DFT results

gaseous Ni(CH3NC(CH3)NCH2)(Me-amd), Me-amd: N,N'-dimethylacetamidinate by PW6B95-D3(BJ)//ωB97X-D3(BJ) (remark: spin-contaminated) -> energy of the quartet relative to the doublet 34.2 kJ/mol
gaseous Ru((CH3)3CNH)F4 by r2SCAN-D4//ωB97X-D3(BJ) -> energy of the quartet relative to the doublet 14.0 kJ/mol